{"formula": "BaLa₂CuO₅", "sg": "P4/mbm", "xc": "DFT (PBE)", "calculated direct band gap [eV]": 1.88}
{"formula": "LaMgIrIn₃", "sg": "Cmcm", "xc": "r2SCAN meta-GGA", "volume [Å³/atom]": 24}
{"formula": "GaAsO3", "sg": "R-3", "case": "temperature: 300", "xc": "Boltzmann equation in PET-MAD, on a structure that the potential relaxed and DFT didn't", "directionally averaged lattice contribution to the thermal conductivity at 300 K (MLFF + BTE) [W m⁻¹ K⁻¹]": 13.11, "mean phonon thermal conductivity κph at 300 K for isotopically pure material (Boltzmann transport, machine-learned force field) [W m⁻¹ K⁻¹]": 13.15, "phonon ⟨Γ/ω⟩ at 300 K (MLIP, BTE) [%]": 1.6, "ratio of coherences' conductivity κC to total lattice thermal conductivity at 300 K (Boltzmann equation, machine-learned force field) [%]": 4, "four-phonon scattering fraction for heat-carrying phonons at 300 K (BTE, MLIP) [%]": 3, "Λ50 at 300 K (phonon BTE, MLIP) [nm]": 72.4}
{"formula": "K2Zr(PO4)2", "sg": "P-3", "xc": "r²SCAN+rVV10", "ΔEf [eV/atom]": -2.8}
{"formula": "GdAlI₆", "sg": "C2/m", "xc": "the learned potential PET-OMATPES, at its own relaxed structure and not DFT's", "relaxed volume (MLIP only) [Å³/atom]": 56.20, "formation energy of the structure optimised solely with a machine-learnt potential [eV/atom]": -1.137, "distance to the convex hull for the structure optimised solely with a machine-learnt potential [meV per atom]": 78}
{"formula": "PtIBr", "sg": "P2₁/c", "xc": "HSE06 hybrid DFT", "calculated bandgap [eV]": 2.3}
{"formula": "Rb₂KTlTe₄", "sg": "P6̄m2", "xc": "r²SCAN+rVV10", "calculated bandgap [eV]": 0.9}
{"formula": "Cs₄MnPF₃", "sg": "P4/nmm", "xc": "r2SCAN meta-GGA", "crystal density [g cm⁻³]": 4.53, "energy above the lowest-energy combination of other phases [meV per atom]": 5, "E_coh per atom [eV/atom]": 3.45}